Calculated properties

## CaN₂ (space group I4/mmm), C(N) defect, 1/16 substitution
DFT (LDA) results
remark: doubtful: it includes the strain energy of another functional's geometry
substitution energy E_sub: 0.97 eV

## AlMoSi (space group P3₂12), In(Al) defect, 1/9 substitution
DFT (LDA) results
remark: doubtful: it includes the strain energy of another functional's geometry
substitution energy E_sub: 1.77 eV

## ordered Al₀.₇₅Ga₀.₂₅As (space group P4̄3m), In(Ga) defect, 1/4 substitution
DFT-PBEsol results
substitution energy E_sub: 0.27 eV

## MoHfC₂ (space group P3̄m1), Na(Hf) defect, 1/9 substitution
MACE-MPA-0 (machine-learned potential) results
substitution energy E_sub: 3.62 eV

## SbSeI (space group P2₁/c), As(Se) defect, 1/12 substitution
rev-vdW-DF2 results
substitution energy E_sub: 1.42 eV

## ordered Sn₀.₃₇₅Si₀.₁₂₅Ge₀.₅ (space group P4̄3m), Sb(Sn) defect, 1/12 substitution
DFT (LDA) results
substitution energy E_sub: 0.70 eV

## half-Heusler ZnLiP, Pb(Li) defect, 1/16 substitution
DFT (LDA) results
substitution energy E_sub: 5.03 eV

## LaNi2Ge2 (space group I4/mmm), Pt substituting for Ni, 1 in 10
DFT-PBEsol results
substitution energy E_sub: -0.48 eV

## GaAlO3 (space group R32), Sn substituting for Al, 1 in 8
WC results
remark: doubtful: it includes the strain energy of another functional's geometry
substitution energy E_sub: 6.00 eV

## MoTaSe₄, Cl(Se) defect (next to 1 Mo and 2 Ta) in a sheet, 1/24 substitution
DFT-PBE results
substitution energy E_sub: -0.71 eV

## ZrMgN₂ (space group R3̄m), Al(Mg) defect, 1/7 substitution
DFT-PBEsol results
substitution energy E_sub: 0.23 eV

## Hf₃N₄ (space group I4₁/amd), In(Hf) defect (4-fold site), 1/12 substitution
PET-OMat-S (machine-learned potential) results
substitution energy E_sub: 5.05 eV

## W₃S₅Se (space group Cm), Nb(W) defect (next to 5 S and 1 Se), 1/9 substitution
optB88-vdW results
substitution energy E_sub: -0.83 eV

## ordered PtGe₀.₅Si₀.₅ (space group Pmc2₁), Ga(Si) defect, 1/8 substitution
PET-OMat-S (machine-learned potential) results
substitution energy E_sub: -0.26 eV

## Al₅Rh₄Ir (space group P4/m), Sn(Al) defect (next to 8 Rh), 1/15 substitution
PET-MAD-S 1.6 (machine-learned potential) results
substitution energy E_sub: 2.15 eV

## ThOs2B2 (space group Fddd), La substituting for Th, 1 in 6
DFT (r2SCAN) results
substitution energy E_sub: 0.16 eV

## Pb₃SrS₂Se₂ (space group R3̄m), Ag(Sr) defect, 1/4 substitution
DFT-PBE results
substitution energy E_sub: 4.62 eV

## MoN (space group P6₃/mmc), C(N) defect, 1/16 substitution
DFT-PBE results
remark: doubtful: it includes the strain energy of another functional's geometry
substitution energy E_sub: 0.32 eV

## ordered Ge₀.₇Si₀.₃ (space group Cm), As(Si) defect (site 2 of 3), 1/9 substitution
DFT (LDA) results
substitution energy E_sub: 0.57 eV

## Hf3C2N (space group C2/m), Ta substituting for Hf (site 1 of 2), 1 in 15
DFT-PBE results
remark: doubtful: it includes the strain energy of another functional's geometry
substitution energy E_sub: 0.95 eV

## SnSi₅C₆ (space group Cm), Bi(Sn) defect, 1/4 substitution
MACE-MPA-0 (machine-learned potential) results
substitution energy E_sub: 2.25 eV

## α-Ti (space group P63/mmc), Mo substituting for Ti, 1 in 36
SevenNet-l3i5 (machine-learned potential) results
substitution energy E_sub: -0.23 eV

## LiBO2 (space group P21/c), Cl substituting for O (4-fold site), 1 in 16
DFT-PBEsol results
substitution energy E_sub: 4.80 eV

## AlIn₂N₃ (space group P3m1), O(N) defect (site 6 of 6), 1/18 substitution
r2SCAN+rVV10 results
remark: doubtful: it includes the strain energy of another functional's geometry
substitution energy E_sub: -1.56 eV